Simulation summary

According to DFT-LDA, VZr₂Se₅S [Cm] (remark: doubtful: it includes the strain energy of another functional's geometry) has a ΔH_f of -1.1 eV per atom.

At the OFR2 level, Ta₂NbN₃ [Amm2] (remark: doubtful: it includes the strain energy of another functional's geometry) shows a ΔH_f of -1.4 eV per atom.

According to PET-OMat-S (machine-learned potential), Hg₈S₆SeTe [R3m] has a ΔH_f of -0.1 eV per atom.

At the r2SCAN meta-GGA level, PbHgSn₂Se₄ [C2/m] shows a ΔH_f of -0.4 eV per atom.

At the AM05 level, La₃CaMg₂ [P4/mmm] shows a ΔH_f of 0.0 eV per atom.

At the optB88-vdW level, Na₂Pb₂S₃ [C2/m] (remark: doubtful: it includes the strain energy of another functional's geometry) shows a ΔH_f of -0.9 eV per atom.

At the HSE06 hybrid DFT level, Mo3Ru5 [P-6m2] (remark: doubtful: it includes the strain energy of another functional's geometry) shows a ΔH_f of 0.1 eV per atom.

At the DFT-LDA level, Cu₂Bi₂O₂SSe [P4mm] shows a ΔH_f of -0.8 eV per atom.

At the HSE06 hybrid DFT level, KAgHfF₆ [P312] shows a ΔH_f of -3.1 eV per atom.

According to DFT (PBEsol), ErAu₅ [F4̄3m] has a ΔH_f of -0.5 eV per atom.

At the WC level, MgCuIn [I4mm] shows a ΔH_f of 0.0 eV per atom.

According to HSE06+D3(BJ), NaVOCl4 [C2] has a ΔH_f of -1.6 eV per atom.

According to PET-OMAD-S (machine-learned potential), ordered Ge₀.₇₅Sn₀.₂₅ [P3m1] has a ΔH_f of 0.1 eV per atom.

At the BLYP level, ordered Hf₀.₅Ti₀.₅Rh₃ [P4/mmm] shows a ΔH_f of -0.7 eV per atom.

At the OFR2 level, In₄SnSb [P4mm] shows a ΔH_f of 0.0 eV per atom.

According to RPA@PBEsol, Mn₂FeSi [Pmmm] (remark: doubtful: it includes the strain energy of another functional's geometry) has a ΔH_f of -0.2 eV per atom.

At the PET-OMat-S+D3(BJ) (machine-learned potential) level, HfGe2Si3N8 [R-3m] shows a ΔH_f of -0.8 eV per atom.

At the r²SCAN+rVV10 level, Ru₃NiSi₂ [P4̄m2] shows a ΔH_f of -0.2 eV per atom.

At the r2SCAN meta-GGA level, MgCd₃S₂Te₂ [P3m1] shows a ΔH_f of -0.8 eV per atom.

According to r2SCAN meta-GGA, TlHHfF6 [P1] (remark: doubtful: it includes the strain energy of another functional's geometry) has a ΔH_f of -3.1 eV per atom.

According to DFT (PBEsol), W2Ru2CN [Pm] has a ΔH_f of 0.1 eV per atom.

According to rVV10, Sn2Ge3S2Te3 [Cm] (remark: doubtful: it includes the strain energy of another functional's geometry) has a ΔH_f of -0.2 eV per atom.

According to HSE06 hybrid DFT, La2AuGe [Fm-3m] has a ΔH_f of -0.8 eV per atom.

According to DFT (PBEsol), RbC₂O₂ [C2/m] has a ΔH_f of -1.1 eV per atom.

At the r2SCAN meta-GGA level, Li₃Ba₂SrP₃ [R32] shows a ΔH_f of -1.1 eV per atom.

At the r2SCAN meta-GGA level, MgZrIrRh [F4̄3m] shows a ΔH_f of -0.9 eV per atom.

At the r²SCAN+D3(BJ) level, Y3Cu3SiGe2 [P-62m] shows a ΔH_f of -0.7 eV per atom.

According to HSE06 hybrid DFT, Nb6SnBi [Pm-3] has a ΔH_f of -0.2 eV per atom.

At the HSE06 hybrid DFT level, Au₃TaSSe₃ [R3m] (remark: doubtful: it includes the strain energy of another functional's geometry) shows a ΔH_f of -0.4 eV per atom.

At the r2SCAN meta-GGA level, KSrRhH6 [F-43m] shows a ΔH_f of -0.6 eV per atom.

At the HSE06 hybrid DFT level, WZr3Se4Te4 [P3m1] (remark: doubtful: it includes the strain energy of another functional's geometry) shows a ΔH_f of -0.8 eV per atom.

At the SOGGA level, Ca₂IrAgC [P4/mmm] shows a ΔH_f of -0.2 eV per atom.